First-principles data

| Formula | Symmetry | Theory | Remark | Elastic stiffness coefficient c11 [GPa] | Elastic stiffness coefficient c12 [GPa] | Elastic stiffness coefficient c13 [GPa] | Elastic stiffness coefficient c33 [GPa] | Elastic stiffness coefficient c44 [GPa] |
|---|---|---|---|---|---|---|---|---|
| ScRbO2 | No. 166 | PBEsol | doubtful: the cell is unstable against strain in DFT | 182.0 | 48.75 | 16.69 | 293.1 | -40.70 |
| LiRhSSe | No. 160 | PBEsol | doubtful: the cell is unstable against strain in DFT | 124.5 | 47.94 | 29.63 | 71.31 | -19.98 |
| KAgBr2 | No. 129 | PBEsol | - | 0.85 | 42.33 | 11.50 | 32.06 | -1.50 |
| CsNbBr6 | No. 166 | PET-MAD-S 1.6 (machine-learned potential) | - | 20.19 | 7.89 | 2.76 | 23.13 | -2.16 |